{"formula": "monoclinic HfO2", "sg": "P2_1/c", "case": "Zr_Hf–La_Hf complex, spin-polarized, total moment 1 μB at charge state 0 and 0 μB at charge state -1", "xc": "DD-r²SCAN", "mass-weighted displacement ΔQ between the charge states (0/-1) [amu^½ Å]": 3.67, "largest displacement of an atom between the charge states (0/-1) [Å]": 0.25}
{"formula": "O interstitial near the o-Hf0.5Zr0.5O2(100)/a-SiO2 interface", "case": "0.1 Å into the orthorhombic Hf0.5Zr0.5O2 from interface 1, bonded to 2 Hf + 1 Zr at charge +1, bonded to 1 Hf + 1 Si + 1 Zr at charge -2", "xc": "HSE06", "remark": "one site in one model; the defect moves or rebonds away from this site; this method missed its lab check; includes rebonding", "mass-weighted displacement ΔQ between the charge states (0/-2) [amu^½ Å]": 13.5}
{"formula": "4H-SiC", "sg": "P63mc", "case": "Cl on C's site next to a vacancy of Si, on the hexagonal site of C and the quasi-cubic site of Si, net spin 1 μB at charge 0 and 0 μB at charge -1", "xc": "DD-r²SCAN", "mass-weighted displacement ΔQ between the charge states (0/-1) [amu^½ Å]": 0.81, "largest displacement of an atom between the charge states (0/-1) [Å]": 0.08}
{"formula": "α-Al2O3", "sg": "R-3c", "case": "point defect Ni_Al, spin-polarized, total moment 0 μB at charge state +1 and 1 μB at charge state 0", "xc": "HSE06", "mass-weighted displacement ΔQ between the charge states (+1/0) [amu^½ Å]": 1.21, "largest displacement of an atom between the charge states (+1/0) [Å]": 0.14}
{"formula": "monoclinic Ga2O3", "case": "V_Ga–S_O complex, with the Ga site 4-coordinated by O (⟨d⟩ = 1.84 Å) and the O site 3-coordinated by Ga (⟨d⟩ = 1.87 Å), net spin moment 0 μ_B at q = +3, 1 μ_B at q = +2", "xc": "DD-r²SCAN", "remark": "it has rearranged away from the named sites; the same atoms are lower as another defect; one charge is never the lowest (negative U)", "mass-weighted displacement ΔQ between the charge states (+3/+2) [amu^½ Å]": 5.80, "largest displacement of an atom between the charge states (+3/+2) [Å]": 0.61}
{"formula": "wurtzite GaN", "sg": "P6_3mc", "case": "H_i–Si_Ga complex, spin-polarized, total moment 1 μB at charge state +1 and 0 μB at charge state 0", "xc": "HSE06", "remark": "one charge is never the lowest (negative U); the pair isn't bound at some charges", "mass-weighted displacement ΔQ between the charge states (+1/0) [amu^½ Å]": 1.87, "largest displacement of an atom between the charge states (+1/0) [Å]": 0.27}
{"formula": "bixbyite Y2O3", "case": "point defect Cl_O, spin-polarized, total moment 1 μB at charge state 0 and 2 μB at charge state -1", "xc": "DD-r²SCAN", "mass-weighted displacement ΔQ between the charge states (0/-1) [amu^½ Å]": 2.82, "largest displacement of an atom between the charge states (0/-1) [Å]": 0.15}
{"formula": "wurtzite AlN", "case": "V_N–B_Al complex, net spin moment: 1 μB for charge -2, 0 μB for charge -3, metastable defect configuration for charge -2", "xc": "HISS", "remark": "it has rearranged away from the named sites; one charge is never the lowest (negative U); the same atoms are lower as another defect", "mass-weighted displacement ΔQ between the charge states (-2/-3) [amu^½ Å]": 1.84, "largest displacement of an atom between the charge states (-2/-3) [Å]": 0.24}
{"formula": "HfZrO4", "sg": "Pc", "case": "V_O–Si_Hf complex, at an O site coordinated by 2 Hf and 1 Zr (mean distance 2.11 Å), magnetic moment 0 μB in charge state +2 and 1 μB in charge state +1", "xc": "HSE06", "remark": "one charge is never the lowest (negative U)", "mass-weighted displacement ΔQ between the charge states (+2/+1) [amu^½ Å]": 3.69, "largest displacement of an atom between the charge states (+2/+1) [Å]": 0.29}
{"formula": "rutile TiO2", "sg": "P4_2/mnm", "case": "point defect Co_Ti, spin-polarized, total moment 3 μB at charge state +2 and 2 μB at charge state +1", "xc": "HSE06", "remark": "the same atoms are lower as another defect; one charge is never the lowest (negative U); depends on the cell's size", "mass-weighted displacement ΔQ between the charge states (+2/+1) [amu^½ Å]": 4.43, "largest displacement of an atom between the charge states (+2/+1) [Å]": 0.23}
{"formula": "bixbyite In2O3", "sg": "Ia-3", "case": "point defect F_i, spin-polarized, total moment 1 μB at charge state 0 and 0 μB at charge state -1", "xc": "r2SCAN", "mass-weighted displacement ΔQ between the charge states (0/-1) [amu^½ Å]": 5.57, "largest displacement of an atom between the charge states (0/-1) [Å]": 0.68}
{"formula": "diamond cubic Si", "case": "C_Si–Bi_Si complex, spin-polarized, total moment 1 μB at charge state 0 and 0 μB at charge state -1", "xc": "HISS", "mass-weighted displacement ΔQ between the charge states (0/-1) [amu^½ Å]": 1.19, "largest displacement of an atom between the charge states (0/-1) [Å]": 0.20}
{"formula": "near-interfacial O_i defect in a SiO2/Si3N4 stack", "case": "d = 1.4 Å from interface 2 into a-Si3N4, bonding: 2 Si (q = +2), 2 Si (q = -2)", "xc": "HSE06", "remark": "one site in one model; a metastable level; its depth differs with its charge; this method missed its lab check; includes rebonding", "mass-weighted displacement ΔQ between the charge states (0/-1) [amu^½ Å]": 16.7}